Computed values

At the HLE16 level, W₃S₂Se₄ [#156] (+1% uniaxial strain along [11-20]) shows a directional harmonic mean hole mass ⟨1/mh*⟩⁻¹ of 0.810 m0. According to TASK, CuAl₂PS₂ [#119] has a directional harmonic mean hole mass ⟨1/mh*⟩⁻¹ of 0.972 m0. At the r2SCAN+D3(BJ)-ATM+SOC level, fergusonite lanthanum niobate (remark: doubtful) shows a directional harmonic mean hole mass ⟨1/mh*⟩⁻¹ of 1.847 m0. According to HLE17, Al₅Sb₃Se₃ [#25] (+0.8% uniaxial strain along [010]) has a directional harmonic mean hole mass ⟨1/mh*⟩⁻¹ of 0.328 m0. At the r2SCAN+D3(BJ) level, Hf₂TeSeH₂Br₂ [#6] shows a directional harmonic mean hole mass ⟨1/mh*⟩⁻¹ of 0.649 m0 and a median photon energy of the optical transitions of 5.287 eV. According to SCAN, Ga₅Al₃TeSe₇ [#156] (-2.25% biaxial strain in the (0001) plane) has a directional harmonic mean hole mass ⟨1/mh*⟩⁻¹ of 0.256 m0. According to r2SCAN+D3(BJ), C₈H₄N₂S₂ [#14] (at 6 GPa) has a directional harmonic mean hole mass ⟨1/mh*⟩⁻¹ of 1.615 m0. According to DFT-PBEsol, Mg₄HgPbSe₄Te₂ [#8] (+3% biaxial strain in the (010) plane) has a directional harmonic mean hole mass ⟨1/mh*⟩⁻¹ of 0.768 m0, a total energy per atom referenced to zero strain of 6.589 meV per atom and a mean in-plane stress σ∥ (positive = tensile) of 1.243 GPa. According to DFT-r2SCAN, Li₂InICl₂ [#121] has a directional harmonic mean hole mass ⟨1/mh*⟩⁻¹ of 1.285 m0. At the DFT-r2SCAN level, In2Ga2GeO8 [C2/m] (-3% biaxial strain in the (001) plane, other dimensions held) (remark: doubtful) shows a directional harmonic mean hole mass ⟨1/mh*⟩⁻¹ of 4.168 m0. At the N12 level, KRb3Li4Te4 [I4mm] (remark: doubtful) shows a directional harmonic mean hole mass ⟨1/mh*⟩⁻¹ of 0.822 m0. According to LAK, Li2SnGeS4 [Cm] (-1.5% biaxial strain in the (100) plane, other dimensions held) (remark: doubtful) has a directional harmonic mean hole mass ⟨1/mh*⟩⁻¹ of 0.711 m0.